Computed values

| crystal | space group | system | functional | remark | result |
|---|---|---|---|---|---|
| gas-phase dissociative electron attachment e⁻ + MeOH → OCH3⁻ + H | - | parent molecule: methanol | B2GP-PLYP-D3(BJ)//ωB97X-D3(BJ) | not checked against measurements | thermochemical threshold energy at 0 K 2.83 eV |
| non-crystalline In–Ga–Zn oxide with [In]:[Ga]:[Zn] = 4:2:3 | - | H atom (neighbours In at 1.86 Å (which has 4 O), In at 2.05 Å (5 O); nearest O at 2.52 and 2.87 Å) at an O vacancy holding one H (charge +1; as H on metal; the missing O was bonded to 3 In; nearest metals In at 2.0 Å, In at 2.2 Å, In at 2.2 Å, Ga at 3.0 Å and Zn at 3.1 Å) | LAK on r²SCAN geometries | such values missed their lab check, which had only other elements; a learned potential made the glass | quadrupole coupling C_Q of ²H 0.052 MHz; field-gradient asymmetry η 0.39 |
| gaseous RuCl2Br | - | name: bromodichlororuthenium | ωB97M-V//ωB97X-D3(BJ) | - | Ru 4d share of the orbital emptied by vertical ionization 82 %; Ru 5s share of the orbital emptied by vertical ionization 9 %; Br 4p share of the orbital emptied by vertical ionization 5 %; root-mean-square radius of the orbital emptied by vertical ionization 1.2 Å |
| monoclinic (P21/c) ZrO2 with Ga on 6.25% of the cation sites and Ta on 6.25% of the cation sites | - | stress-free, one quasi-random Zr28Ga2Ta2O64 cell | PBEsol | - | mean static permittivity (at fixed strain) 21.1; lowest principal static permittivity (at fixed strain) 17.4; middle principal static permittivity (at fixed strain) 22.1; highest principal static permittivity (at fixed strain) 23.9 |
| gaseous RuO2F | - | name: fluorodioxoruthenium | PBE0-D3(BJ)//ωB97X-D3(BJ) | - | electronic energy of the quartet relative to the doublet 0.20 eV |
| aminated monoclinic HfO2(001), with 3.8 bridging NH2 and 3.8 bridging OH per nm², after replacing 2.8 NH2 per nm² by Br | - | cell area 1.05 nm² | r²SCAN+rVV10 | from a provisional projection; the starting surface has a lower form | mean Br-Hf ICOHP (added Br bonded to 1 Hf) -3.96 eV; mean Br-Hf bond order ICOBI (added Br bonded to 1 Hf) 0.71 |
| amorphous Ga-Zn oxide (Ga:Zn = 1:2) | - | Ga atom (bonded to 4 O; 3.87 Å from the defect) at an O vacancy (charge +2; the missing O was bonded to 1 Ga and 2 Zn; nearest metals Zn at 2.5 Å, Zn at 2.5 Å, Ga at 2.9 Å, Ga at 3.1 Å and Ga at 3.4 Å) | r2SCAN | not checked against measurements; a learned potential made the glass; includes a lasting rearrangement of the glass; without the cell's charged background, about 0.2 eV higher per unit of positive charge; with the core hole its sign may differ | initial-state Ga 1s binding-energy shift (relative to its element's mean in the defect-free film) 0.15 eV; initial-state Ga 1s binding-energy shift (relative to the same atom without the defect) -0.04 eV |
| two-atom system of uncharged Ti and Cd in free space | - | lowest state found, E(AB) − E(A) − E(B) | scalar-relativistic LDA | not checked against measurements; the basis may hold a barely bound electron too tightly | interaction energy (0.25 Å apart) 10787.7 eV |
| m-ZrO2 | - | complex formed by a C-for-O substitution and a Cl-for-O substitution, charge state +3, 3-fold coordinated O site, C1 symmetry | PBEsol at r²SCAN's lattice | - | bond length C-O (the shortest at the defect) 1.428 Å |
| InAl7N8 | Cm | Sn on In's site, an ordered alloy, with the pure elements as reservoirs | rev-vdW-DF2 with HSE06 band edges | not checked against measurements | formation energy with Fermi level in mid gap -0.08 eV; most stable charge with Fermi level in mid gap 1 e |
| the reaction Al(N(CH3)2)2I* → Al(N(CH3)2)I* + N(CH3)2* on Al-terminated Al3Ta(110) | - | - | RPBE//rev-vdW-DF2 | - | activation barrier from the adsorbed reactant 0.91 eV; energy of the transition state relative to the gas-phase reactant -0.66 eV |
| yttrium aluminum garnet (Al5Y3O12) | - | Ti-for-Y substitution | r²SCAN with HSE06 band edges | such peaks were too low in GaN; this method missed its lab check on levels | emission peak if radiative (hole capture at charge 0) 2.38 eV |